r²SCAN gives GeLaMgSi (No. 141) (species: N2) a negative of the reaction energy for N₂ uptake of 4.68 eV per molecule and a gravimetric N₂ uptake in the first step of 3.8 %.
r²SCAN gives TmRuP (P-62m) (species: N2) a negative of the reaction energy for N₂ uptake of 5.22 eV per molecule and a gravimetric N₂ uptake in the first step of 1.7 %.